Computed values

Crystal & System & Method & Remark & Activation energy from the adsorbed reactant [eV] \\
\hline
reaction CO$_2$* → CO* + O* on Ir(211) precovered with 7.3 CO per nm² & in-plane cell area 1.09 nm² & optB88-vdW//rev-vdW-DF2 & the same calculation in rev-vdW-DF2 missed its lab check on clean surfaces' barriers; the layer rearranges into a lower form than its reference; the layer has a lower arrangement that the search missed; the barrier may be too high, as the path starts above the reactants' lowest state; counts from the reactant's rearranged layer & 0.85 \\